## orthorhombic MoVInF6 (#46)
DFT-r2SCAN results
remark: the magnetic order is undecided
largest atomic moment: 2.16 μB
magnetisation: 0.00 T
size of the spin polarisation at Fermi level: 100 %
lead of parallel spins over the best other order: -9 meV per magnetic atom

## orthorhombic MnB4 (#58)
DFT-r2SCAN results
largest atomic moment: 0.73 μB
magnetisation: 0.00 T
size of the spin polarisation at Fermi level: 0.00 %
lead of parallel spins over the best other order: -15 meV per magnetic atom

## monoclinic Ti2GeO2 (#12)
DFT-r2SCAN results
remark: the magnetic order is undecided
largest atomic moment: 0.43 μB
magnetisation: 0.05 T
size of the spin polarisation at Fermi level: 6 %
lead of parallel spins over the best other order: 0.0 meV per magnetic atom

## orthorhombic MnWB (#62)
DFT-r2SCAN results
largest atomic moment: 1.92 μB
magnetisation: 0.70 T
size of the spin polarisation at Fermi level: 12 %
lead of parallel spins over the best other order: 64 meV per magnetic atom

## orthorhombic CuPbO2 (#74)
DFT-r2SCAN results
largest atomic moment: 0.55 μB
magnetisation: 0.00 T
lead of parallel spins over the best other order: -79 meV per magnetic atom

## triclinic NiZnLa2S6 (#2)
r2SCAN+rVV10 results
largest atomic moment: 1.35 μB
magnetisation: 0.00 T
lead of parallel spins over the best other order: -81 meV per magnetic atom

## orthorhombic GaRh4NiFe6 (#47)
DFT-r2SCAN results
largest atomic moment: 3.40 μB
magnetisation: 1.70 T
size of the spin polarisation at Fermi level: 51 %
lead of parallel spins over the best other order: 43 meV per magnetic atom

## tetragonal WHfO4 (#119)
DFT-r2SCAN results
largest atomic moment: 0.82 μB
magnetisation: 0.00 T
size of the spin polarisation at Fermi level: 0.00 %
lead of parallel spins over the best other order: -17 meV per magnetic atom

## hexagonal FeSc6Te2 (#189)
DFT-r2SCAN results
largest atomic moment: 2.39 μB
magnetisation: 0.13 T
size of the spin polarisation at Fermi level: 3 %
lead of parallel spins over the best other order: 16 meV per magnetic atom

## monoclinic NbOsO4 (#7)
DFT-r2SCAN results
largest atomic moment: 0.34 μB
magnetisation: 0.00 T
size of the spin polarisation at Fermi level: 0.00 %
lead of parallel spins over the best other order: -24.2 meV per magnetic atom

## LiPbMnTa2S5 (P3m1)
DFT-r2SCAN results
largest atomic moment: 3.88 μB
magnetisation: 0.00 T
size of the spin polarisation at Fermi level: 0.00 %
lead of parallel spins over the best other order: -264 meV per magnetic atom

## tetragonal Nb8Ta7MnS8 (#99)
vdW-DF3-opt2 results
remark: the magnetic order is undecided
largest atomic moment: 1.90 μB
magnetisation: 0.05 T
size of the spin polarisation at Fermi level: 0.00 %
lead of parallel spins over the best other order: -9 meV per magnetic atom

## BiCrBPTe6 (P21)
r2SCAN+rVV10 results
remark: the magnetic order is undecided
largest atomic moment: 3.29 μB
magnetisation: 0.13 T
size of the spin polarisation at Fermi level: 18 %
lead of parallel spins over the best other order: 0.0 meV per magnetic atom

## rhombohedral SnRhGaFe2Mn7Mg11Ge7O40 (#160)
r2SCAN+U results
remark: the magnetic order is undecided
largest atomic moment: 4.20 μB
magnetisation: 0.23 T
lead of parallel spins over the best other order: -138.3 meV per magnetic atom

## Rh4O3 (Pmmm)
DFT-r2SCAN results
remark: the magnetic order is undecided
largest atomic moment: 0.10 μB
magnetisation: 0.01 T
size of the spin polarisation at Fermi level: 2 %
lead of parallel spins over the best other order: 0.0 meV per magnetic atom

## TiTc2O6 (Pbcn)
r2SCAN+U results
largest atomic moment: 1.57 μB
magnetisation: 0.00 T
lead of parallel spins over the best other order: -127 meV per magnetic atom